Q: What does r²SCAN ΔSCF on r²SCAN+rVV10 geometries give for a Sn atom (in C4H14N3Sn; bonded to 3 N, and to O of the surface) of the adsorbed product of the step O-Sn(NMe2)3* + NH3 → O-Sn(NH2)(NMe2)2* + HNMe2 (earlier: Sn(NMe2)4 binds at O-H and loses NMe2 as HNMe2) on α-cristobalite SiO2(101) with 4.9 single silanols per nm² (coverage 0.61 per nm²) (remark: not checked against measurements; the product may have lower forms)?
A: The core-level Sn 3d5/2 binding-energy shift (relative to Sn bonded to 4 N in gaseous Sn(NMe2)4) is 1.24 eV, the initial-state part of the Sn 3d5/2 shift (relative to Sn bonded to 4 N in gaseous Sn(NMe2)4) is 1.59 eV and the final-state (screening) part of the Sn 3d5/2 shift (relative to Sn bonded to 4 N in gaseous Sn(NMe2)4) is -0.35 eV.

Task: estimate the RPBE ΔSCF on r²SCAN+rVV10 geometries result for a Sn atom (in C6H18N3Sn; bonded to 3 N, and to Ru of the surface) of reacted Sn(NMe2)4 (split into C6H18N3Sn (on Ru) and C2H7N (with H from the slab, with no bond to the surface)) on H-covered Ru(0001) (θ = 1 ML, fcc sites) (surface coverage 0.99 nm⁻²) (remark: not checked against measurements; other products may be lower).
Answer: core-level Sn 3d5/2 binding-energy shift (relative to Sn bonded to 4 N in gaseous Sn(NMe2)4, after adding the adsorbate-free surface's work function) -1.28 eV

Task: estimate the PBEsol ΔSCF on r²SCAN+rVV10 geometries result for a surface Sn atom (bonded to 5 O, and to Cl of the adsorbate; 1.5 Å below the adsorbate-free surface's top heavy atom; one of 2 alike) beside the adsorbed product of the step HfCl4 → HfCl3* + Cl* on clean rutile SnO2(110) (surface coverage 0.78 nm⁻²) (remark: its lab check passed, but had no case like this; the product may have lower forms).
Answer: Sn 3d5/2 binding energy shift relative to the substrate peak 0.48 eV

Task: estimate the r²SCAN ΔSCF on r²SCAN+rVV10 geometries result for a Sn atom (in Cl3Sn; bonded to 3 Cl, and to Si of the surface) of reacted SnCl4 (split into Cl3Sn (on Si) and Cl (on Si)) on hydrogen-passivated Si(100)-2×1 surface with a single H on every dimer atom (surface coverage 0.85 nm⁻²) (remark: not checked against measurements; other products may be lower).
Answer: ΔE_B(Sn 3d5/2) relative to Sn bound to 4 Cl in SnCl4(g) -3.39 eV, Sn 3d5/2 CLS in the initial-state approximation, relative to Sn bonded to 4 Cl in an isolated SnCl4 molecule -1.46 eV and screening term in ΔE_B(Sn 3d5/2) relative to Sn bound to 4 Cl in SnCl4(g) -1.93 eV